Simulation summary

N adsorbed on clean Cu(111), coverage 4.6 nm⁻² (0.66 nm² cell) was studied in r2SCAN+rVV10 (remark: a rebuilt layer, which a real surface needn't reach), where its average Bader charge on added N atoms coordinated to 4 Cu equals -1.12 e and its average N–Cu distance for added N with 4 bonded Cu neighbours equals 1.859 angstrom. an otherwise bare amorphous Al$_{2}$O$_{3}$ slab carrying 5.4 adsorbed HF per nm² (1.11 nm² cell) was studied in r2SCAN+rVV10 (remark: a rebuilt layer, which a real surface needn't reach; one patch of a glass that a learned potential made; the slab may be too thin), where its average Bader charge on added F atoms coordinated to 2 Al equals -0.92 e and its average F–Al distance for added F with 2 bonded Al neighbours equals 1.955 angstrom. Within r2SCAN+rVV10, initially clean bixbyite Y$_{2}$O$_{3}$(111) after adsorption of 4.6 HCl/nm² (1.94 nm² cell) (remark: a rebuilt layer, which a real surface needn't reach) is found to have an average Bader charge on added H atoms coordinated to 1 O of 0.58 e and an average H–O distance for added H with 1 bonded O neighbours of 0.967 angstrom. Cl adsorbed on clean Al(110), coverage 2.2 nm⁻² (0.90 nm² cell) was studied in r2SCAN+rVV10, where its average Bader charge on added Cl atoms coordinated to 1 Al equals -0.84 e and its average Cl–Al distance for added Cl with 1 bonded Al neighbours equals 2.137 angstrom. F adsorbed on clean Mo(110), coverage 10.7 nm⁻² (0.84 nm² cell) was studied in r2SCAN+rVV10, where its average Bader charge on added F atoms coordinated to 2 Mo equals -0.69 e and its average F–Mo distance for added F with 2 bonded Mo neighbours equals 2.083 angstrom. Within r2SCAN+rVV10, initially bare amorphous HfO2, after adsorbing 10.0 HF per nm² (1.20 nm² cell) (remark: a rebuilt layer, which a real surface needn't reach; one patch of a glass that a learned potential made) is found to have an average Bader charge on added H atoms coordinated to 1 O of 0.65 e and an average H–O distance for added H with 1 bonded O neighbours of 0.977 angstrom. Within r2SCAN+rVV10, hydroxylated anatase TiO2(001), with 4.7 terminal OH per nm², after adsorbing 1.6 HF per nm² (1.28 nm² cell) (remark: a rebuilt layer, which a real surface needn't reach) is found to have an average Bader charge on added F atoms coordinated to 1 Ti of -0.67 e and an average F–Ti distance for added F with 1 bonded Ti neighbours of 1.818 angstrom. AlN(10-10), with one OH on each top Al and one H on each top N, after adsorbing 4.3 HCl per nm² (0.93 nm² cell) was studied in r2SCAN+rVV10 (remark: a rebuilt layer, which a real surface needn't reach; the starting surface has a lower form), where its average Bader charge on added Cl atoms coordinated to 1 Al equals -0.83 e and its average Cl–Al distance for added Cl with 1 bonded Al neighbours equals 2.081 angstrom.